Calculations on orthorhombic La$_{2}$MnSbO$_{7}$ in Imma, no. 74 with PBE+U yield an a of 7.375 angstrom, a b-axis lattice constant of 7.680 angstrom and a lattice parameter c of 10.73 angstrom.
Calculations on FeCo2Ni in P4/mmm (-0.5% biaxial strain in the (100) plane) with DFT-PBEsol yield a total magnetic moment per atom of 1.57 μ_B/atom.
With DFT-r2SCAN, we obtain for trigonal GaAlN$_{2}$ in P3m1, no. 156 ((0001) plane strained biaxially by +1.6%) an a of 3.197 angstrom, a lattice parameter c of 15.15 angstrom, a crystal density of 4.634 g/cm3, a mean nearest-neighbor separation of 1.921 angstrom, a min. Al–1NN distance of 1.895 angstrom and a longest Al–X distance (X = first-shell neighbor) of 1.929 angstrom.
With LAK, we obtain for tetragonal CsRbSn$_{2}$Br$_{6}$ in P4/mmm, no. 123 a volume of 40.8 Å^3/atom.
With HSE06@PBE, we obtain for AgInAsCl in P3m1 (+2% biaxial strain in the (0001) plane, other dimensions held) a computed minimum direct band gap of 0.888 eV.
With DFT-PBEsol, we obtain for orthorhombic GeSi$_{2}$ in Imm2, no. 44 a minimum optical phonon frequency ω$_{min}$ at the Γ point (imaginary modes negative) of 97.24 cm⁻¹.
With rSCAN, we obtain for tetragonal CoSb$_{2}$O$_{6}$ in P4$_{2}$/mnm, no. 136 a total magnetic moment per atom of 0.33 μ_B/atom.
With optB88-vdW, we obtain for zinc-blende InSb a modulus of rigidity (Hill average) of 18.44 GPa, a Hill Young's modulus E$_{H}$ of 47.57 GPa, a second-order elastic constant C$_{11}$ of 54.08 GPa, a second-order elastic constant C$_{12}$ of 29.53 GPa, a second-order elastic constant C$_{44}$ of 24.23 GPa and a Poisson's ratio (Voigt–Reuss–Hill average) of 0.290. When InSb (F-43m) is measured, the shear modulus is 24.2 GPa (zincblende, isotropic polycrystal average), the Young's modulus is 61.9 GPa (zincblende, isotropic polycrystal average), the C11 is 66.69 GPa (zincblende), the C12 is 36.5 GPa (cubic), the C44 is 30.2 GPa (ZnS type, single crystal, adiabatic) and the Poisson's ratio is 0.27 (sphalerite).
Calculations on Cs2AuBiI6 in P4/mmm with DFT-PBEsol (remark: doubtful: it includes the strain energy of another functional's geometry) yield a formation energy per atom of -0.94 eV per atom.
Calculations on trigonal Al$_{2}$NP in P3m1, no. 156 ((0001) plane strained biaxially by +0.75%) with DFT-PBEsol yield an E$_{strained}$ − E$_{unstrained}$ of 1.097 meV atom⁻¹ and a mean biaxial stress (tension positive) of 1.648 GPa.
Calculations on InGa5N6 in R3 (+1.6% biaxial strain in the (11-20) plane, other dimensions held) with GLLB-SC yield a computed VBM–CBM gap of 1.90 eV.
Calculations on β-NiAs$_{2}$ ((001) plane strained biaxially by -1.6%) with DFT-PBEsol yield a DOS within ~0.2 eV of E$_{F}$ of 0.379 states/eV per atom, an E$_{strained}$ − E$_{unstrained}$ of 5.468 meV atom⁻¹ and a mean biaxial stress (tension positive) of -3.476 GPa.
With PET-MAD-S 1.6 (machine-learned potential), we obtain for monoclinic Hf$_{2}$ZrTiN$_{4}$ in Cm, no. 8 ((001) plane strained biaxially by -3%) an E$_{strained}$ − E$_{unstrained}$ of 30.32 meV atom⁻¹ and a mean biaxial stress (tension positive) of -15.11 GPa.
With DFT-PBEsol, we obtain for Pb2SSe in P2/m (-1% biaxial strain in the (010) plane) an a of 7.276 angstrom, a b-axis lattice constant of 4.277 angstrom, a lattice parameter c of 10.29 angstrom, a crystal density of 8.173 g/cm3, a mean nearest-neighbor separation of 2.958 angstrom and a min. Se–1NN distance of 2.995 angstrom.
With SevenNet-0 (machine-learned potential), we obtain for tetragonal Sr$_{2}$FeTaO$_{6}$ in P4/mmm, no. 123 a modulus of rigidity (Hill average) of 82.59 GPa, a Hill Young's modulus E$_{H}$ of 208.8 GPa, a second-order elastic constant C$_{11}$ of 313.9 GPa, a second-order elastic constant C$_{12}$ of 87.71 GPa, a second-order elastic constant C$_{13}$ of 80.90 GPa and a second-order elastic constant C$_{33}$ of 218.8 GPa.
Calculations on orthorhombic LaFe$_{2}$B$_{2}$ in Fddd, no. 70 with DFT-PBE yield a volume of 13.1 Å^3/atom.